| Crystal | Space group | System | Method | Result |
|---|---|---|---|---|
| PbCdO2 | P4mm | at a pressure of 4.5 GPa | GLLB-SC | average electron effective mass 0.68 m₀ |
| TiHfGe2Si2 | F222 | (001)-plane biaxial strain: +2.4% | PET-OMAD-S (machine-learned potential) | cell volume per atom 16.3 Å3/atom |